crystal, system, theory, average clamped static dielectric constant, lowest eigenvalue of the clamped static dielectric tensor, middle eigenvalue of the static dielectric tensor at fixed strain, "largest principal low-frequency dielectric constant, clamped (fixed strain)"
monoclinic (P21/c) Hf0.5Zr0.5O2 with Ag on 6.25% of the cation sites and compensating vacancies on 4.69% of the O sites, "stress-free, one quasi-random Hf15Zr15Ag2O61 cell", LDA, 17.8, 15.1, 18.6, 19.6